{"formula": "zinc blende SiC", "case": "substitutional Ru impurity at the Si site, 3C polytype, charge +1, spin 1/2, about D2d symmetry, nucleus: Si with 4 C at 1.88 to 1.92 Å, 3.11 Å from the atom with the most spin, mean of 4 alike", "xc": "HSE06 hybrid DFT", "remark": "the isotropic part lacks core polarization", "²⁹Si HFC Axx (principal value of smallest magnitude) [MHz]": -30.4, "middle principal silicon-29 HFC value by magnitude [MHz]": -30.4, "²⁹Si A-tensor eigenvalue of greatest magnitude [MHz]": -44.0}
{"formula": "beta-Si3N4", "sg": "P63/m", "case": "Bi on Si's site, charge -2, spin 1/2, about Cs symmetry, nucleus: Si with 4 N at 1.71 to 1.74 Å, 5.66 Å from the atom with the most spin, mean of 2 alike", "xc": "HSE06 hybrid DFT", "remark": "the isotropic part lacks core polarization", "²⁹Si HFC Axx (principal value of smallest magnitude) [MHz]": -3.21, "middle principal silicon-29 HFC value by magnitude [MHz]": -3.27, "²⁹Si A-tensor eigenvalue of greatest magnitude [MHz]": -3.78}
{"formula": "diamond cubic Si", "sg": "Fd-3m", "case": "Al on Si's site next to Au on Si's site, charge 0, spin 1, about C3v symmetry, nucleus: Si with 3 Si at 2.34 to 2.37 Å and 1 Al at 2.43 Å, 4.05 Å from the atom with the most spin, mean of 3 alike", "xc": "HSE06 hybrid DFT", "remark": "the ground state is unsure; the isotropic part lacks core polarization", "²⁹Si HFC Axx (principal value of smallest magnitude) [MHz]": -5.68, "middle principal silicon-29 HFC value by magnitude [MHz]": -5.83, "²⁹Si A-tensor eigenvalue of greatest magnitude [MHz]": -13.0}